First-principles data

FrInO2 (space group I-42d), (110) surface, 15.7 Å film | r²SCAN+rVV10 | theoretical smallest direct gap: 1.726 eV
indium gallium aluminum phosphide (InGa2Al3P6) (space group C2, #5), (100) surface plane, 17.6 Å thick | r²SCAN+D4 | ionization potential: 5.8 eV
Sc3GaO (space group Pmmm) | SevenNet-l3i5 (machine-learned potential) | shear modulus (Hill average): 30.80 GPa | Young's modulus (Hill average): 82.51 GPa | Poisson's ratio (Hill average): 0.340 | longitudinal speed of sound in a polycrystal: 5.427 km/s | transverse speed of sound in a polycrystal: 2.675 km/s | elastic Debye temperature: 347.6 K
titanium copper silver sulfide (Ti3CuAg2S8) (space group R-3m, #166) | N12 | formation energy: -0.7 eV/atom